Relaxed structures from a DFT study of an adlayer of dmap on Al-terminated θ-CuAl2(001)

They can include metastable forms and reference structures, such as a clean host or a free molecule. Learned potentials proposed many of the starting structures, and made any amorphous part.

A slab (Al80Cu30), relaxed in rev-vdW-DF2 with the first 60 atoms held:
110
Lattice="13.5152 0 0 0 13.5152 0 0 0 27.5" pbc="T T F"
Al 2.275 0.068 6
Al 5.474 0.428 6
Al 13.447 2.275 6
Al 3.131 2.635 6
Al 7.681 2.771 6
Al 10.88 3.131 6
Al 5.338 4.978 6
Al 8.537 5.338 6
Al 13.087 5.474 6
Al 2.771 5.834 6
Al 10.744 7.681 6
Al 0.428 8.041 6
Al 4.978 8.177 6
Al 8.177 8.537 6
Al 2.635 10.384 6
Al 5.834 10.744 6
Al 10.384 10.88 6
Al 0.068 11.24 6
Al 8.041 13.087 6
Al 11.24 13.447 6
Cu 0 0 7.218
Cu 9.461 1.352 7.218
Cu 5.406 2.703 7.218
Cu 1.352 4.055 7.218
Cu 10.812 5.406 7.218
Cu 6.758 6.758 7.218
Cu 2.703 8.109 7.218
Cu 12.164 9.461 7.218
Cu 8.109 10.812 7.218
Cu 4.055 12.164 7.218
Al 3.987 0.924 8.435
Al 7.186 1.284 8.435
Al 11.736 1.419 8.435
Al 1.419 1.779 8.435
Al 9.393 3.627 8.435
Al 12.591 3.987 8.435
Al 3.627 4.122 8.435
Al 6.826 4.482 8.435
Al 1.284 6.33 8.435
Al 4.482 6.69 8.435
Al 9.033 6.826 8.435
Al 12.232 7.186 8.435
Al 6.69 9.033 8.435
Al 9.889 9.393 8.435
Al 0.924 9.529 8.435
Al 4.122 9.889 8.435
Al 12.096 11.736 8.435
Al 1.779 12.096 8.435
Al 6.33 12.232 8.435
Al 9.529 12.591 8.435
Cu 0 0 9.653
Cu 9.461 1.352 9.653
Cu 5.406 2.703 9.653
Cu 1.352 4.055 9.653
Cu 10.812 5.406 9.653
Cu 6.758 6.758 9.653
Cu 2.703 8.109 9.653
Cu 12.164 9.461 9.653
Cu 8.109 10.812 9.653
Cu 4.055 12.164 9.653
Al 2.282 0.085 10.808
Al 5.492 0.421 10.807
Al 13.429 2.281 10.808
Al 3.124 2.616 10.808
Al 7.688 2.788 10.808
Al 10.898 3.124 10.808
Al 5.32 4.984 10.808
Al 8.53 5.319 10.807
Al 13.094 5.493 10.808
Al 2.789 5.827 10.808
Al 10.724 7.688 10.808
Al 0.421 8.023 10.808
Al 4.985 8.195 10.808
Al 8.193 8.531 10.809
Al 2.619 10.39 10.809
Al 5.828 10.727 10.809
Al 10.391 10.898 10.808
Al 0.087 11.232 10.808
Al 8.023 13.094 10.807
Al 11.234 13.429 10.808
Cu 0.001 -0.001 12.122
Cu 9.462 1.351 12.121
Cu 5.405 2.702 12.121
Cu 1.351 4.054 12.121
Cu 10.812 5.406 12.121
Cu 6.757 6.757 12.122
Cu 2.703 8.109 12.122
Cu 12.163 9.46 12.122
Cu 8.108 10.811 12.122
Cu 4.054 12.162 12.122
Al 3.943 0.934 13.078
Al 7.175 1.241 13.079
Al 11.749 1.462 13.079
Al 1.461 1.768 13.08
Al 9.351 3.638 13.08
Al 12.58 3.946 13.079
Al 3.638 4.164 13.08
Al 6.867 4.47 13.079
Al 1.242 6.341 13.079
Al 4.471 6.647 13.078
Al 9.043 6.866 13.079
Al 12.274 7.174 13.079
Al 6.647 9.044 13.081
Al 9.876 9.35 13.08
Al 0.935 9.569 13.08
Al 4.166 9.876 13.081
Al 12.054 11.747 13.08
Al 1.769 12.053 13.08
Al 6.342 12.276 13.08
Al 9.57 12.58 13.079
